Calculated properties

With r2SCAN, we obtain for Sc3CSb (Pm-3m) a calculated E_gap of 0.00 eV.